At the r2SCAN+SOC level, Y₂PtCuAl₄ (Amm2) (same cell size and shape as Sc₂PtCuAl₄) shows a near-Fermi-level density of states (DOS, window half-width ≈ 0.2 eV) of 0.249 states/eV per atom.
According to mBEEF, Mg₂HfZn₃ (P4/mmm) has a near-Fermi-level density of states (DOS, window half-width ≈ 0.2 eV) of 0.367 states/eV per atom.
According to r2SCAN-L, Cd₂SnPbGe₂P₂As₂ (P1) (biaxial ε∥ = -1.6%, (100) plane) has a near-Fermi-level density of states (DOS, window half-width ≈ 0.2 eV) of 0.063 states/eV per atom.
At the HSE12 level, V₂Ru₃Zn (P4/mmm) (remark: doubtful: the k-mesh, or the interpolation on it, may be too coarse) shows a near-Fermi-level density of states (DOS, window half-width ≈ 0.2 eV) of 0.304 states/eV per atom.
At the LDA (VWN) level, BaMgAlSn2 (I-4m2) (+1.5% shear strain between [001] and [100]) shows a near-Fermi-level density of states (DOS, window half-width ≈ 0.2 eV) of 0.410 states/eV per atom.
As measured, TiAl3 (tI8, I4/mmm) has a shear modulus of 93 GPa (polycrystal, average of single-crystal constants). As measured, TiAl3 (I4/mmm) has a Young's modulus of 220 GPa (nanoindentation). At the DFT-r2SCAN level, cubic TiAl₃ shows a near-Fermi-level density of states (DOS, window half-width ≈ 0.2 eV) of 0.557 states/eV per atom, an average band velocity magnitude at EF of 5.288 10⁵ m/s, a shear modulus (VRH average) of 79.08 GPa, a Young's modulus E in the Hill approximation of 193.5 GPa, a C11 of 206.6 GPa and a C12 of 71.64 GPa.
At the optB86b-vdW level, 1T-VS₂ (P3̄m1) (strained +3.38% in shear between [112̄0] and [0001]) shows a near-Fermi-level density of states (DOS, window half-width ≈ 0.2 eV) of 0.622 states/eV per atom, an average band velocity magnitude at EF of 2.892 10⁵ m/s, a spin polarization P close to the Fermi level of 6.44 % and a largest local magnetic moment (spin contribution) of 0.555 μB.
At the WC level, ε-TiO (biaxial ε∥ = +4.5%, (0001) plane) shows a near-Fermi-level density of states (DOS, window half-width ≈ 0.2 eV) of 0.161 states/eV per atom.
According to DFT (LDA), WMoRu₅Ag (Amm2) has a near-Fermi-level density of states (DOS, window half-width ≈ 0.2 eV) of 0.803 states/eV per atom.
At the DFT-PBEsol level, NiGa (Cmcm) shows a near-Fermi-level density of states (DOS, window half-width ≈ 0.2 eV) of 0.455 states/eV per atom and an average band velocity magnitude at EF of 5.752 10⁵ m/s.
According to PBEsol+SOC, TiMo5Si4 (P4/mmm) has a near-Fermi-level density of states (DOS, window half-width ≈ 0.2 eV) of 0.888 states/eV per atom.
According to DFT-r2SCAN, W3Fe5 (P4/mmm) (at 4.5 GPa) has a near-Fermi-level density of states (DOS, window half-width ≈ 0.2 eV) of 0.520 states/eV per atom, a spin polarization P close to the Fermi level of 13.76 % and a largest local magnetic moment (spin contribution) of 2.434 μB.